Calculated properties

1. gaseous Al(SH)3, name: tris(sulfanyl)aluminium: ωB97X-D3(BJ) distance from central Al to ligand S 2.166 Å, bond angle ∠(S–Al–S) 120 deg